DFT results

MoRhIr₂ in P3m1 was studied in LDA (VWN), where its density of electronic states g(E) within roughly 0.2 eV on either side of the Fermi level equals 0.902 states/eV per atom and its mean carrier speed at the Fermi energy equals 4.491 10⁵ m/s. SnC in P6₃mc (-2.4% uniaxial strain parallel to [11̄00]) was studied in DFT-PBEsol, where its E_strain equals 7.013 meV/atom and its σ (uniaxial, tension positive) equals -5.666 GPa. Within DFT-r2SCAN, Cd₃SeTe₂ in P3m1 (+1% uniaxial strain parallel to [0001]) is found to have an average strain perpendicular to the loading direction of -0.313 %. ReSSe in P6₃mc was studied in optB88-vdW (remark: without LO-TO splitting), where its highest optical phonon frequency at Γ equals 351 1/cm. Ag₃Cu₃Al₂ in Pmm2 was studied in DFT-PBE, where its density equals 7.891 g/cm3, its mean nearest-neighbour distance equals 2.680 Å, its a equals 4.394 Å, its b-axis length equals 5.601 Å, its unit-cell edge length c equals 4.858 Å and its average Al-site bond length (12 nearest neighbors) equals 2.759 Å. Within DFT-r2SCAN, LiCdH₂ in P4/mmm is found to have an a of 3.948 Å, a unit-cell edge length c of 3.036 Å, a density of 4.260 g/cm3, a mean nearest-neighbour distance of 2.103 Å, a minimum first-shell distance around Cd of 1.974 Å and a distance from cadmium to the furthest atom in its first coordination sphere of 1.974 Å. Within WC, TaPO5 in C2/c (on the lattice of VPO5) (remark: doubtful) is found to have a harmonic mean of the directional hole effective masses of 1.270 m0. ordered TiSi₀.₅Ge₀.₅ in Pmma (-1% (010) biaxial strain) was studied in SCAN, where its atomic volume equals 17.1 Å^3/atom. Within DFT-PBEsol, ordered Si₀.₂₅Ge₀.₇₅O₂ in Immm (under 6 GPa pressure) is found to have an a of 5.651 Å, a b-axis length of 6.108 Å, a unit-cell edge length c of 6.127 Å, a density of 5.873 g/cm3, a mean nearest-neighbour distance of 1.819 Å and a minimum first-shell distance around O of 1.780 Å. ordered Mg₀.₅Zn₀.₅O in R3̄m (-4.5% (0001) biaxial strain) was studied in BLYP, where its theoretical band gap E_g equals 2.66 eV. Measurements on Mg0.5Zn0.5O (alloy) find a band gap of 4.5 eV (film). NaPb2O6I in Fm-3m was studied in optB88-vdW, where its electron band mass equals 0.85 m0. Within DFT-r2SCAN, VCoSi in F4̄3m ((001) plane strained biaxially by +3%, remaining dimensions unchanged) (remark: without LO-TO splitting) is found to have a highest optical phonon frequency at Γ of 351 1/cm.